First-principles data

With r2SCAN, we obtain for Ta3Al (Pm-3n) a net spin moment of 0.0 μ_B/atom. Calculations on Al4SnC4 (P63mc) with r2SCAN yield a shear modulus of 111 GPa and a tensile modulus of 270 GPa. With r2SCAN, we obtain for Y5Si2B8 (P4/mbm) (temperature: 1800, phases: crystal) a V_cryst (AIMD, 1800 K) of 14.97 Å³/atom. With r2SCAN, we obtain for the DyReB4 (211) surface (Pbam) (remark: on (211), nearest to B and Re) an E_FS(CH4 dissociation, adjacent fragments, r²SCAN) of -0.43 eV. Calculations on the Ca5Pd2Sb (001) surface (I4/mcm) with RPBE (remark: on the Sb side of (001), with the saddle 0.17 eV below the gas) yield an E_a(H2S(g) dissociative adsorption, RPBE) of 0.00 eV. With r2SCAN, we obtain for SrN2 (I4/mmm) a net spin moment of 0.0 μ_B/atom. With HSE06, we obtain for SrCaLaBiO6 (Pc) a calculated smallest direct band-gap energy E_g,dir of 4.23 eV. Calculations on LiAg7Mg16Al8Te32 (I-42m) with HSEsol yield a net spin moment of 0.0 μ_B/atom. With r²SCAN+rVV10, we obtain for LiCaN (Pnma) a mass density of 2.41 g/cm^3, a ΔE vs. competing phases of -41 meV per atom and a cohesive energy of the solid of 3.69 eV/atom. Calculations on rhombohedral Zn2GeO4 with HSE06 yield a net spin moment of 0.0 μ_B/atom. Calculations on the (010) surface of Zr3TiO8 (P1) with r²SCAN+rVV10 yield an ionization energy (IE) calculated with a semilocal XC functional of 7.95 eV and a CBM depth below vacuum (semi-local functional) of 4.27 eV. With r²SCAN+rVV10, we obtain for USbAs (P4/nmm) a net spin moment of 0.0 μ_B/atom.